Simulation summary

Formula	Theory	Nearest-neighbour Ti_ads–Si_surf distance [Å]	Minimum Ti-Ti bond length between adsorbate and surface [Å]	Nearest-neighbour Cl_ads–Ti_surf distance [Å]	r(Ti–Cl) within the adsorbate [Å]
TiCl2* on TiSi2(131) (C54 phase, Si/Ti termination, cell with a < b < c)	rev-vdW-DF2	2.52	2.95	2.44	2.36